Calculated properties

## diamond cubic silicon (Fd-3m, No. 227), Bi at a substitutional site, q = +1, n_def = 1 × 10²⁰ cm⁻³, no scattering by free carriers
r2SCAN + T-matrix and Boltzmann transport results
remark: this method missed its lab check on dopants that give free carriers
⟨τph-def⁻¹⟩ at 1 THz (IFC perturbation only): 0.0098 ns⁻¹
⟨τph-def⁻¹⟩ at 1.5 THz (IFC perturbation only): 0.057 ns⁻¹
⟨τph-def⁻¹⟩ at 2 THz (IFC perturbation only): 0.23 ns⁻¹
⟨τph-def⁻¹⟩ at 3 THz (IFC perturbation only): 3.5 ns⁻¹
⟨τph-def⁻¹⟩ at 4 THz (IFC perturbation only): 48 ns⁻¹
⟨τph-def⁻¹⟩ at 6 THz (IFC perturbation only): 30 ns⁻¹

## a-In-Zn-O (In:Zn = 1:1) containing an Cl_i defect, charge -1, as a chloride ion, with Cl bonded to Zn at 2.33 Å, Zn at 2.61 Å, Zn at 2.72 Å
r²SCAN results
remark: a learned potential made the glass
maximum harmonic wavenumber ν̃_max of the defect atoms, host held fixed: 231 1/cm
Bader effective charge of that Cl: -0.67 e

## 4H-SiC (P63mc), Cl on C's site next to a vacancy of C, on the quasi-cubic site of C and the quasi-cubic site of C, net spin 0 μB at charge +3 and 1 μB at charge +2, in a metastable form at charge +3
HISS results
remark: from an extrapolated curve; such barriers missed their lab check, and real ones can be far lower
height of the crossing point above the initial-state minimum in the configuration coordinate diagram, electron capture at q = +3: 1.15 eV

## layered hexagonal GaN alloyed with Zn and Zr (16.7% and 16.7% of the cation sublattice, respectively), flat layers imposed, relaxed lattice parameters and positions (zero stress), one Ga32Zn8Zr8N48 SQS, no configurational averaging
LDA results
remark: not checked against measurements
unit-cell edge length a: 3.367 angstrom
c-axis lattice parameter: 4.659 angstrom

## amorphous InGaZnO4 quenched at 3 K/ps, O atom (neighbours Ga at 1.83 Å (which has 4 O), Zn at 1.91 Å (5 O), In at 2.14 Å (5 O)), no defects, quench #1, broadening = 1 eV, energy calibrated to expt. ZnO peak
r2SCAN with a full core hole results
remark: not checked against measurements; a learned potential made the glass
O K-edge XAS cross section at the maximum of the sole peak: 1.17 Mb

## alpha-quartz SiO2 (P3221), Ag on Si's site, in its lowest form at each charge
DD-r2SCAN results
remark: not checked against measurements
relaxation volume (charge state -2, electron reservoir at the VBM): 22.7 Å³
trace of the relaxation volume tensor for q = -2, EF at the CBM: -18.6 Å³

## HMe-amd adsorbed on Rh(111), HMe-amd: N,N'-dimethylacetamidine
rev-vdW-DF2 results
d_min(N–Rh), adsorbate N to surface Rh: 2.06 angstrom
d_min(C–Rh), adsorbate C to surface Rh: 2.06 angstrom
d_max(C-N) within the adsorbate: 1.51 angstrom
internal C-C bond length of the adsorbate: 1.52 angstrom

## HCO adsorbed on Al-terminated theta-CuAl2(001)
rev-vdW-DF2 results
net adsorbate charge (Bader partitioning of the electron density): -1.99 e
work function shift on adsorption at 1 adsorbate per 1.46 nm²: 0.20 eV
maximum harmonic vibrational wavenumber of the adsorbate: 2920 1/cm

## wurtzite AlN with Mg on 8.33% of the cation sites and Ta on 4.17% of the cation sites, stress-free, one quasi-random Al42Mg4Ta2N48 cell, single domain
r2SCAN+rVV10 results
remark: not checked against measurements
second-order elastic constant C11: 371 GPa
second-order elastic constant C12: 137 GPa
second-order elastic constant C13: 113 GPa
second-order elastic constant C33: 327 GPa
second-order elastic constant C44: 113 GPa

## electron-impact cracking of BiOF gas to BiO⁺ + F + 2e⁻
PBE0-D3(BJ)//ωB97X-D3(BJ) results
remark: not checked against measurements
thermochemical threshold at 0 K: 12.10 eV

## free-standing (100) slab of tetragonal (P42/nmc) HfO2 with 8 cation layers, Miller indices referred to a 3.6 × 3.6 × 5.2 Å cell, 1 HCl adsorbed per 37 Å² surface cell on each side
r2SCAN+rVV10 results
remark: not checked against measurements
effective coordination number in cation layer 1 from the surface, averaged over both faces: 5.9
effective coordination number in cation layer 2 from the surface, averaged over both faces: 7.0
effective coordination number in cation layer 3 from the surface, averaged over both faces: 6.5
effective coordination number in cation layer 4 from the surface, averaged over both faces: 6.7

## amorphous In-Ga-Zn-O (In:Ga:Zn = 4:1:1), In atom (bonded to 6 O at 2.07 to 2.55 Å), quenched sample no. 4, free of defects
HSE06 on r2SCAN geometries results
remark: such values missed their lab check, which had only other elements; a learned potential made the glass
¹¹⁵In quadrupolar coupling constant C_Q: -197 MHz

## rutile (001) TiO2/SnO2 SL, 2 + 2 cation planes per period, cell relaxed to zero stress, P-421m
HSE06 on r2SCAN+rVV10 geometries results
remark: not checked against measurements
calculated band gap Eg: 3.5 eV

## tetragonal (P4mm) BaTiO3(001) sandwiched between RuO2-terminated SrRuO3(001) electrodes under short-circuit conditions, 17 cation planes thick, ending in BaO, cubic perovskite SrRuO3 strained to fit the film, abrupt single-domain model, with La in place of all the outermost cations at its top interface, polarized away from the top interface, reached by spontaneous reversal from the opposite polarity, planes counted from the interface that the polarization points away from
r2SCAN+rVV10 results
remark: not checked against measurements
Bader charge averaged over the cations in cation plane 1: 2.16 e
Bader charge averaged over the cations in cation plane 2: 2.30 e
Bader charge averaged over the cations in cation plane 3: 1.56 e
Bader charge averaged over the cations in cation plane 4: 2.29 e
Bader charge averaged over the cations in cation plane 5: 1.56 e
Bader charge averaged over the cations in cation plane 6: 2.29 e

## the reaction tmm* + O* → CH2C(CH)CH2* + OH* on Ru(10-11), tmm: trimethylenemethane
rev-vdW-DF2 results
remark: this method missed its lab check
activation energy Ea (reference: reactants adsorbed separately): 1.45 eV

## amorphous In-Ga-Zn-O (In:Ga:Zn = 3:1:2), O atom (of a hydroxyl; neighbours Ga at 1.92 Å (which has 5 O), Zn at 2.07 Å (4 O), In at 2.52 Å (5 O); H at 0.992 Å; 0.99 Å from the defect) at interstitial H (charge +1; as a hydroxyl; nearest metals Zn at 2.3 Å, Ga at 2.4 Å, Zn at 2.7 Å, In at 2.8 Å and Ga at 2.9 Å)
r2SCAN with a full core hole results
remark: such values missed their lab check; a learned potential made the glass
O K-edge absorption onset shift relative to the same atom without the defect: 2.04 eV
O K-edge NEXAFS centroid shift referenced to the same atom without the defect: 0.82 eV

## amorphous In-Ga-Zn-O (In:Ga:Zn = 2:1:3), O atom (bonded to 2 In and 3 Zn; to 2 In and 2 Zn without the defect; 3.07 Å from the defect) at an O vacancy holding two H (charge 0; as two H on metals; the missing O was bonded to 1 In and 2 Zn; nearest metals Zn at 2.2 Å, In at 2.2 Å, Zn at 2.4 Å, In at 2.9 Å and Zn at 3.2 Å)
LAK on r2SCAN geometries results
remark: such values missed their lab check; a learned potential made the glass; the sign means little, as η is near 1
¹⁷O quadrupolar coupling constant C_Q: -1.93 MHz

## amorphous InZnO_x (In/Zn = 2/1), In atom (bonded to 6 O; 3.35 Å from the defect) at interstitial H (charge -1; as H on metal; nearest metals Zn at 1.6 Å, Zn at 1.7 Å, In at 3.0 Å, Zn at 3.3 Å and In at 3.4 Å)
r²SCAN results
remark: not checked against measurements; a learned potential made the glass; usually not the lowest form at this charge; without the cell's charged background, about 0.2 eV higher per unit of positive charge; with the core hole its sign may differ
In 1s binding energy shift in the initial-state approximation, relative to the In mean in the pristine film: 0.14 eV
initial-state In 1s core-level shift (CLS) from the same atom's binding energy in the pristine structure: 0.04 eV

## quartz-type germanium dioxide, P at the Ge position, charge +1, atom: O with 1 P at 1.55 Å and 1 Ge at 1.80 Å, 1.5 Å from the defect
PBEsol ΔSCF on r2SCAN geometries results
remark: such values missed their lab check
O 1s core-level shift relative to the perfect crystal: 1.96 eV

## a-Si:H with C_H = 10 at.% (simulation cell: H12Si108), one Ar atom, lowest-energy solute site in one amorphous cell, centred 2.83 Å from the nearest atom of the solute-free host, minimum solute–host separation r(Ar–Si) = 2.98 Å
rev-vdW-DF2 on r2SCAN+rVV10 geometries results
remark: not checked against measurements; a learned potential made the glass
binding energy of the dissolved species in the host (free gas as zero, negative if bound): 0.53 eV

## Mg_Co defect 3.0 Å beneath the Co/Si-terminated (100) surface of CoSi
rev-vdW-DF2 results
remark: this method missed its lab check on pure metals; the clean slab may be magnetic
formation energy of substitutional Mg on the Co site, referenced to solid Mg and ferromagnetic solid Co: 1.81 eV

## additional Cu atom in BPSG containing three B and two P atoms for every 14 Si atoms, q = 0, average of the lowest-energy sites of the cells
r²SCAN results
remark: not checked against measurements; the glass is a bond-switching model
dissolution energy relative to bulk Cu: 2.84 eV
incorporation energy relative to an isolated Cu atom: -1.06 eV

## wurtzite GaN doped with 50% Er on the cation sites, cell relaxed to zero stress, single Ga24Er24N48 SQS, lowest-energy polarization inversion path found with no imposed uniformity, 48 f.u.
r2SCAN+rVV10 results
remark: not checked against measurements; the saddle is unconfirmed
ferroelectric switching energy barrier: 48.6 meV per formula unit

## an isolated pair of neutral Ti and Ga atoms, lowest electronic state found, positive if the Ga end is positive
scalar-relativistic r2SCAN results
electric dipole moment μ(r = 1.2 Å): -5.86 D
electric dipole moment μ(r = 1.3 Å): -5.71 D
electric dipole moment μ(r = 1.4 Å): -5.62 D
electric dipole moment μ(r = 1.5 Å): -5.57 D
electric dipole moment μ(r = 1.6 Å): -1.19 D
electric dipole moment μ(r = 1.8 Å): -1.46 D

## AlHMe2 adsorbed on fluorinated α-Al2O3(0001), with 15.3 bridging F per nm², 0.73 intact molecules per nm²
r2SCAN+rVV10 results
remark: not checked against measurements; counts from the monomer, though the vapour can be largely dimers
electronic adsorption energy ΔE_ads, exothermic negative: -0.39 eV

## clean (110) surface of molybdenum, one impact of a neutral 5 eV F atom, incident perpendicular to a 0 K slab, targeted 0.1 Å from the uppermost Mo atom, undeflected path passing 0.10 Å from a top Mo atom and 1.47 Å from one 2.1 Å below the top
r2SCAN molecular dynamics results
remark: not checked against measurements; the total energy wasn't well conserved; one trajectory, not a mean
kinetic energy retained by the reflected fluorine: 1.86 eV
percentage of initial kinetic energy retained by the reflected fluorine: 37.1 %

## gas-phase ion-pair formation e⁻ + Hf(OMe)3(SMe) → Hf(OMe)2(SMe)⁺ + OCH3⁻ + e⁻
r2SCAN-D4//ωB97X-D3(BJ) results
remark: not checked against measurements
thermochemical threshold at 0 K: 9.62 eV

## gallium arsenide (F-43m, No. 216), (111) ISF, εzz = −3% (z ∥ plane normal), enthalpy at the corresponding fixed σzz, repeat distance 44 Å
HSE06 on r2SCAN geometries results
remark: not checked against measurements
calculated Eg without the fault: 1.356 eV

## β-Si3N4(0001) with 6.0 NH2 and 6.0 NH per nm², etch step (*N)2(*NH)HfF + HF(g) → (*N)2HfF2···*NH2 (HF adding across the Hf-N back bond (to *NH); Hf in place of the reacting Si atom; the site also has a dative bond to *NH), 1.50 nm² cell
r2SCAN+rVV10 results
remark: charges from the smooth valence density
net Bader charge on the Hf atom involved in the reaction at the transition state: 2.48 e
net Bader charge on the N atom involved in the reaction at the transition state: -1.81 e
net Bader charge on the F atom involved in the reaction at the transition state: -0.80 e
net Bader charge on the H atom involved in the reaction at the transition state: 0.76 e

## amorphous In-Ga-Zn oxide (In:Ga:Zn = 4:2:3), Zn atom (bonded to 3 O and 1 H; to 4 O without the defect; 1.96 Å from the defect) at an O vacancy holding one H (charge +1; as H on metal; the missing O was bonded to 1 In, 1 Ga and 2 Zn; nearest metals Ga at 1.7 Å, Zn at 2.1 Å, In at 2.5 Å, Zn at 2.8 Å and Zn at 3.5 Å)
HSE06 on r2SCAN geometries results
remark: such values missed their lab check; a learned potential made the glass
electric quadrupole interaction constant C_Q(⁶⁷Zn): -43.5 MHz

## half-Heusler MgPdSb, relaxed using the r2SCAN functional
r2SCAN + spin-orbit coupling + Boltzmann transport with a constant mean free path results
remark: the same calculation in r2SCAN missed its lab check
nH(295 K) from the magnitude of the mean Hall coefficient: 2.42 ×10²² cm⁻³
295 K Hall mobility per nm of MFP: 2.18 cm² V⁻¹ s⁻¹

## gas-phase dissociative electron attachment e⁻ + Ir(acac)(CO) → Ir(CO)⁻ + acac, acac: acetylacetonato
r2SCAN-D4//ωB97X-D3(BJ) results
remark: not checked against measurements
thermochemical threshold at 0 K: 2.45 eV